Simulation summary

crystal, space group, system, expt., functional, remark, E_f [eV atom⁻¹]
NbTe₈W₃, Pmm2, -, -, r²SCAN+rVV10, -, -0.19
Br₆Cs₂HgIn, P4/mmm, -, -, optB88-vdW, -, -1.69
Ag₃Ni₃Sn₂, Pm, -, -, PET-OMat-S (machine-learned potential), -, 0.14
D022 titanium trialuminide, I4/mmm, -, formation enthalpy = -146.44 kJ/mol (298 K), PBE, -, -0.41
CoFeSeTe, -, sheet, -, PET-OMat-S (machine-learned potential), -, -0.18
InGa3Al2P6, Pm, -, -, PBE, -, -0.45
TaSnSe4, P-3m1, -, -, SevenNet-0 (machine-learned potential), doubtful: it includes the strain energy of another functional's geometry, -0.53
AlC₄SiTi₆, P6̄m2, -, -, revPBE, -, -0.83
Hg₅PbS₃Se₃, Cm, -, -, PBEsol, -, -0.19
Fe₂KP₂, I4/mmm, -, -, MACE-MPA-0 (machine-learned potential), doubtful: it relaxed to a cell whose proportions differ from the given one's by over 8%, -0.55
SnSi2C3, P3m1, -, -, MACE-MPA-0 (machine-learned potential), -, 0.18
AgCo₂Ti, P4/mmm, -, -, MACE-MPA-0 (machine-learned potential), -, 0.03
O₆Sr₂TiZr, P4/mmm, -, -, LDA, doubtful: it includes the strain energy of another functional's geometry, -3.70
Sr2MgMoO6, Fm-3m, -, -, PBE, doubtful, -2.63
ditantalum pentoxide (Ta₂O₅), Pbam, -, Ta2O5 (phase not stated): formation enthalpy = -2040 kJ/mol (298 K), PBE, doubtful: it includes the strain energy of another functional's geometry, -2.78
bismuth vanadium tetraoxide (BiVO₄), Cmmm, -, -, PBE, -, -1.65